Simulation summary

Calculations on Bi substituting for La in KLaS2 in R-3m (1 in 7) with r²SCAN+rVV10 yield a substitution energy of 5.01 eV.